{"compound": "bare Si(100), with buckled dimers (p(2×2))", "system": "band of the antisymmetric N-C stretch of CH3 bonded to N (mixed with the rock of CH3 bonded to N; the 2nd highest in wavenumber of 3 such; one mode per cell) at the reacting site after the step HfCp(NMe2)3 → Hf(C5H5)(NMe2)2* + NMe2*, 1.2 nm² cell", "method": "r²SCAN+rVV10", "remark": "the product may have lower forms", "avg. bond length (stretching bonds) [Å]": 1.453, "Cartesian IFC between the bonded atoms in the bond direction [eV/Å²]": 19.5, "contribution of the assigned motion to the band [%]": 69}